Simulation summary

| crystal | symmetry | system | functional | minimum optical phonon frequency ω_min at the Γ point (imaginary modes negative) [cm^-1] |
|---|---|---|---|---|
| LaYO3 | P63/mmc | - | DFT-PBEsol | 67.57 |
| Au2Tl2I3Br5 | P1 | (001)-plane biaxial strain: -1.5% | r2SCAN+rVV10 | 23.47 |